Simulation summary

[rVV10] trigonal Bi₃GeSbSe₇ (P3m1, trigonal): V/N = 28.5 Å³ per atom
[PBEsol] monoclinic Ge₅N₈Si (Pm, monoclinic): minimum distance from Si to its nearest neighbors = 1.738 Å, longest Si–X distance (X = first-shell neighbor) = 1.781 Å
[PBE+D3] rhombohedral CdHgSeTe (R3m, rhombohedral), in the unit cell of HgZnSeTe: N(E) within ~0.2 eV of EF = 0.444 states/eV per atom, mean magnitude of the group velocity on the Fermi surface = 5.899 10⁵ m/s
[LAK] monoclinic Hf₄SSe₇ (Cm, monoclinic) (remark: doubtful): electron effective mass m* = 0.51 m0